rev-vdW-DF2//r2SCAN+rVV10 run on amorphous SiO₂ surface bearing 4.1 OH per square nanometer, etch step (*O)2SiF2 + H2O(g) + H2O(g) → (*O)SiF2(OH) + *OH + H2O(g) (H2O breaking the Si-O back bond, with a second H2O as the proton's relay; once the site has reacted with 1 HF), Si site, starting coordination 2 F (1.57, 1.58 Å) + 2 O (1.60, 1.61 Å), rupture of the 1.61 Å bond, lateral cell area 1.45 nm² (remark: not checked against measurements; one patch of a glass that a learned potential made; one site of one small amorphous model; the surface is metastable, as it has a lower form) finished: coadsorption energy E_coads of both reactant molecules (negative = bound) = -1.39 eV, reaction energy from separated reactants to separated products = -0.53 eV